When Heusler Ni2MnSi is calculated with PBEsol, the volume is 11.1 Å³/atom.